Simulation summary

The (11-20) surface of SnGeTe2 (R3m) (6.4 Å film) was studied in SevenNet-l3i5 (machine-learned potential), where its γ_surf equals 0.32 J/m2.
the cubic cadmium selenide (110) surface (F-43m, #216) (8.7 Å thin film) was studied in PET-OMat-S (machine-learned potential), where its γ_surf equals 0.26 J/m2.
Within BLYP, the orthorhombic Ta2NbCN2 (010) surface (Amm2, #38) (18.2 Å thin film) (remark: doubtful: it includes the strain energy of another functional's geometry) is found to have a γ_surf of 2.84 J/m2.
Within GGA-PBE, the tetragonal ordered Na0.5Li0.5Cl (110) surface (P4/mmm, #123) (13.4 Å thin film) (remark: doubtful: it includes the strain energy of another functional's geometry) is found to have a γ_surf of 0.08 J/m2.
the cubic aluminium phosphide (110) surface (11.6 Å thin film) was studied in GGA-PBE, where its γ_surf equals 0.90 J/m2.
the wurtzite aluminum arsenide (10-10) surface (13.9 Å thin film) was studied in GGA-PBEsol, where its γ_surf equals 0.71 J/m2.
Within GGA-PBEsol, the rhombohedral SnGe4STe4 (11-20) surface (R3m, #160) (4.2 Å thin film) is found to have a γ_surf of 0.27 J/m2.
The (111) surface of Co3Cu (Pm-3m) (8.2 Å film) was studied in MACE-MPA-0 (machine-learned potential), where its γ_surf equals 1.84 J/m2.
The (0001) surface of hcp Cu (P63/mmc) (8.3 Å film) was studied in EAM (force field), where its γ_surf equals 1.22 J/m2. When Cu (Fm-3m) is measured, the mean surface energy is 1.73 J/m².
the cubic magnesium stannide (110) surface (4.8 Å thin film) was studied in PBE+D3(BJ) (remark: doubtful: it includes the strain energy of another functional's geometry), where its γ_surf equals 0.77 J/m2.
Within MEAM (force field), the tetragonal Pd2Ni3 (110) surface (I4/mmm, #139) (3.8 Å thin film) is found to have a γ_surf of 1.80 J/m2.
the α-strontium (001) surface (9.0 Å thin film) was studied in MACE-MPA-0 (machine-learned potential), where its γ_surf equals 0.28 J/m2.
the alpha-cadmium sulphate (100) surface (Pmn21, #31) (9.8 Å thin film) was studied in PET-OMAD-S (machine-learned potential), where its γ_surf equals 0.39 J/m2.
Within GGA-PBE, the trigonal MgCd2O3 (10-10) surface (P-3m1, #164) (5.6 Å thin film) is found to have a γ_surf of 1.13 J/m2.
Within r²SCAN, the hexagonal BeZrB (11-20) surface (P-6m2, #187) (8.5 Å thin film) is found to have a γ_surf of 2.99 J/m2.
Within MACE-MPA-0 (machine-learned potential), the tetragonal Sr2HfZrO6 (100) surface (I4/m, #87) (5.7 Å thin film) is found to have a γ_surf of 0.95 J/m2.
Within GGA-PBE, the orthorhombic Ta2W (100) surface (Fmmm, #69) (9.7 Å thin film) (remark: doubtful: it includes the strain energy of another functional's geometry) is found to have a γ_surf of 3.13 J/m2.
The (010) surface of LiGaS2 (Pna21) (11.8 Å film) was studied in LDA (remark: doubtful: it includes the strain energy of another functional's geometry), where its γ_surf equals 0.62 J/m2.
the orthorhombic PtPdSi2 (100) surface (Pmn21, #31) (5.3 Å thin film) was studied in r²SCAN (remark: doubtful: it includes the strain energy of another functional's geometry), where its γ_surf equals 1.47 J/m2.
Within GGA-PBE, the (111) surface of YB6 (Pm-3m) (7.1 Å film) is found to have a γ_surf of 1.36 J/m2.
Within r²SCAN, the monoclinic ordered NbAs0.5P0.5 (010) surface (Pc, #7) (9.6 Å thin film) (remark: doubtful: it includes the strain energy of another functional's geometry) is found to have a γ_surf of 1.96 J/m2.
the orthorhombic PbSnS2 (010) surface (Amm2, #38) (4.1 Å thin film) was studied in GGA-PBEsol, where its γ_surf equals 0.29 J/m2.
The (100) surface of In5P2As2Sb (I-4m2) (8.6 Å film) was studied in PET-MAD-S 1.6 (machine-learned potential), where its γ_surf equals 0.57 J/m2.
Within PET-OMat-S (machine-learned potential), the orthorhombic BeZn2S2Te (010) surface (Imm2, #44) (3.9 Å thin film) is found to have a γ_surf of 0.26 J/m2.
the trigonal PbSiC2 (11-20) surface (P3m1, #156) (3.4 Å thin film) was studied in PET-OMat-S+D3(BJ) (machine-learned potential), where its γ_surf equals 1.20 J/m2.
The (11-20) surface of TaSi3C4 (P3m1) (4.7 Å film) was studied in RPBE (remark: doubtful: it includes the strain energy of another functional's geometry), where its γ_surf equals 2.14 J/m2.
the O3-NaScO2 (11-20) surface (R-3m, #166) (9.4 Å thin film) was studied in GGA-PBEsol, where its γ_surf equals 1.53 J/m2.
the cubic NiAg3 (111) surface (Pm-3m, #221) (4.5 Å thin film) was studied in r²SCAN (remark: doubtful: it includes the strain energy of another functional's geometry), where its γ_surf equals 1.06 J/m2.
A (100) slab of tetragonal LuNi2B2C (lutetium nickel borocarbide) (I4/mmm, #139) (6.9 Å thin film) was studied in GGA-PBEsol, where its γ_surf equals 2.56 J/m2.
the rock-salt strontia (001) surface (15.4 Å thin film) was studied in PBE+D4 (remark: doubtful: it includes the strain energy of another functional's geometry), where its γ_surf equals 0.65 J/m2.
Within GGA-PBE, the hexagonal InGaBiI (10-10) surface (P63mc, #186) (8.8 Å thin film) is found to have a γ_surf of 0.14 J/m2.
Within LDA, the (001) surface of ZrSi2 (Cmcm) (7.4 Å film) (remark: doubtful: it includes the strain energy of another functional's geometry) is found to have a γ_surf of 1.82 J/m2.